## Mo(110) (clean surface), surface Mo atom (bonded to 10 Mo, and to 2 Cl of the adsorbate; 0.1 Å above the adsorbate-free surface's top heavy atom) beside the adsorbed product of the step MoCl3* → MoCl2* + Cl* (earlier: MoCl5 dissociates at its bond to Cl, then the fragment gives Cl to the face), coverage 0.89 per nm²
r2SCAN ΔSCF on r2SCAN+rVV10 geometries results
remark: its lab check passed, but had no case like this; the product may have lower forms
Mo 3d5/2 binding energy (referenced to the Fermi level, calibrated to one measured line): 227.84 eV
binding energy offset of the molybdenum 3d5/2 photoemission peak from the substrate's own peak: -0.06 eV
Mo 3d5/2 XPS shift due to initial-state effects, measured from the substrate's own peak: 0.14 eV
final-state (screening) contribution to the Mo 3d5/2 binding energy shift from the substrate line: -0.20 eV

## rhombohedral Sb2Te3 [R-3m], F on Te's site, on the 3a site with 6 Sb neighbours at a mean 3.16 Å
DFT-HSE06 results
nearest-neighbour distance dNN of F (neighbour: Sb), charge +1: 2.23 angstrom
displacement of F from the lattice site in charge state +1: 1.18 angstrom
nearest-neighbour distance dNN of F (neighbour: Sb), charge -1: 2.23 angstrom
displacement of F from the lattice site in charge state -1: 1.25 angstrom

## wurtzite GaN with Sc on 50% of the cation sites, (0001) film at -1% biaxial strain, one quasi-random Ga24Sc24N48 cell
HSE06 on r2SCAN+rVV10 geometries results
remark: this method missed its lab check
theoretical band gap (counting any defect levels): 4.01 eV

## gas-phase reaction LaCp2(hmds) → LaCp2 + hmds, hmds: bis(trimethylsilyl)amido
PBE0-D3(BJ) results
remark: not checked against measurements
reaction enthalpy for bond cleavage at 298 K: 450.4 kJ mol⁻¹
reaction entropy at a temperature of 298 K and a pressure of 1 bar: 212 J/(mol K)

## hydrogen interstitial (H_i) in amorphous Ga-Zn oxide with Ga:Zn = 5:1, 174-atom sample no. 6, Fermi level at the conduction band minimum, against ½H2
DD-PBE0 results
remark: a learned potential made the glass; the activation energy is too high, to judge by measurements
E_f + Em (lowest formation energy, long-range migration barrier), q = +1: 1.65 eV

## 2H-MoSe2, interstitial Na (Na_i)
r2SCAN+rVV10 with HSE06 band edges results
remark: a lower state may be missing
upper limit of the stable charge-state range: 1 e
lowest thermodynamically stable charge state: 0.00 e

## TiN [Fm-3m], slip by 1/2[1-10] on the (110) plane, under 3% tensile strain along the plane's normal, counting the work against that constant stress
LDA on r2SCAN geometries results
remark: not checked against measurements
γus (normal relaxation only): 1113 mJ/m²

## clean (10-10) surface of GaN, O atom (in Cl2MoO2; bonded to Mo, and to Ga of the surface) of reacted MoO2Cl2 (split into ClMoO2 (on Ga and N) and Cl (on Ga)), coverage 1.01 per nm²
r2SCAN+rVV10 results
remark: other products may be lower
oxygen–molybdenum bond length: 1.76 angstrom
distance from adsorbate O to the bonded surface Ga atom: 1.95 angstrom
height h above the top non-H atom of the adsorbate-free slab: 1.6 angstrom

## OH-terminated amorphous HfO2 (6.7 OH nm⁻²), reaction Hf(NMe2)4 → HfC8H24N4(H)* (in which the surface's O-H bond parts, with what it took from the surface in brackets; Hf(NMe2)4 = tetrakis(dimethylamido)hafnium) at a full inhibitor layer of ethanol (bound by EtOH + OH* → C2H5O* + H2O; 5.9 per nm²), 1.19 nm² cell, gas at 10 Pa
transition-state theory on optB88-vdW//r2SCAN+rVV10 results
remark: not checked against measurements; a product has no bond to the surface, and might desorb; one patch of a glass that a learned potential made; the product can fall back, so it assumes a further step that takes 1 s; with estimated vibrations
log10(net TOF / s⁻¹) at 150 °C, without competing reactions: -30.9
log10(net TOF / s⁻¹) at 250 °C, without competing reactions: -29.0
log10(net TOF / s⁻¹) at 350 °C, without competing reactions: -27.7

## isolated neutral P–Bi diatomic system, lowest electronic state found
scalar-relativistic r2SCAN results
HOMO energy at 0.3 Å: -2.06 eV
HOMO energy at 0.35 Å: -2.09 eV
HOMO energy at 0.4 Å: -1.88 eV
HOMO energy at 0.45 Å: -2.59 eV
HOMO energy at 0.5 Å: -2.81 eV
HOMO energy at 0.6 Å: -2.83 eV

## H at an interstitial site in amorphous In-Ga-Zn oxide (In:Ga:Zn = 1:4:1 at. ratio), mean over samples
DD-PBE0 results
remark: a learned potential made the glass; not checked against measurements; some of its traps are shallow in r2SCAN, and may ionise in a larger cell
thermodynamic (+1/-1) level measured downwards from the conduction band minimum, with the site optimized separately for each charge state: 0.19 eV

## unsupported 6-cation-layer Hf0.5Zr0.5O2 (100) slab cleaved from the monoclinic P21/c phase, Hf and Zr in alternate planes, with 1 × (O replaced by 2 Cl) on each face per 27 Å² cell
HSE06 on r2SCAN+rVV10 geometries results
remark: not checked against measurements; the k-mesh can miss a band edge
average bulk-based EA of the two surfaces: 4.42 eV

## isolated neutral F–Zn diatomic system, lowest electronic state found, relative to the separate atoms
scalar-relativistic CCSD(T) results
remark: not checked against measurements
E_int at R = 0.45 Å: 719.3 eV
E_int at R = 0.5 Å: 518.7 eV
E_int at R = 0.6 Å: 288.0 eV
E_int at R = 0.7 Å: 170.5 eV
E_int at R = 0.8 Å: 104.2 eV
E_int at R = 0.9 Å: 62.32 eV

## otherwise H-terminated Si(110), reaction SiH4(g) → SiH3* + H* (dissociative adsorption; SiH3 goes to the Ge atom and H to the Si atom) at two bonded surface atoms (bare Si and bare Ge), 1.25 nm² cell
transition-state theory on HSE06-D3(BJ)//r2SCAN+rVV10 with a CCSD(T) cluster correction results
remark: r2SCAN+rVV10 missed its lab check on barriers
common logarithm of the rate constant in s⁻¹ for the adsorbed reactant to cross the barrier at 800 °C: 9.2

## amorphous In-Ga-Zn oxide (In:Ga:Zn = 3:1:2), Ga atom (bonded to 4 O; 3.77 Å from the defect) at an O vacancy holding one H (charge +1; as H on metal; the missing O was bonded to 3 In; nearest metals In at 2.1 Å, In at 2.2 Å, In at 2.6 Å, Zn at 3.3 Å and Zn at 3.5 Å)
DFT-r2SCAN results
remark: not checked against measurements; a learned potential made the glass; without the cell's charged background, about 0.2 eV higher per unit of positive charge; with the core hole its sign may differ
initial-state gallium 1s core-electron binding energy minus its mean value in the film without defects: -0.20 eV
initial-state Ga 1s core-level shift (CLS) from the same atom's binding energy in the pristine structure: -0.09 eV

## surface-bound SiCH3 on silicon-terminated NbSi2(10-12)
rev-vdW-DF2 results
remark: this method missed its lab check
energy of formation from CH4(g), SiH4(g) and H2(g): -0.65 eV